Simulation summary

Task: estimate the transition-state theory on rev-vdW-DF2//r2SCAN+rVV10 (no better than guessing on published processes) result for the initial uptake of HfCl4 after the inhibitor 3-hexyne (100 Pa; a layer with a one-molecule gap in each cell wherever it stays) on pristine Cu(111) compared to a-TiO2 with a surface OH density of 4.1 per nm² (10 Pa precursor partial pressure) (remark: this method missed its lab check on sticking probabilities; first steps on ideal surfaces, not a film's selectivity; one patch of a glass that a learned potential made; the limits are for a further step that takes 1 s or no time; this approach missed its lab check on selectivity; uptake on TiO2 is rough).
Answer: lower limit of log10 of the uptake rate on Cu(111) over that on TiO2 (150 °C) -8.8, lower limit of log10 of the uptake rate on Cu(111) over that on TiO2 (350 °C) -11.1, upper limit of log10 of the uptake rate on Cu(111) over that on TiO2 (150 °C) 0.0 and upper limit of log10 of the uptake rate on Cu(111) over that on TiO2 (350 °C) -0.1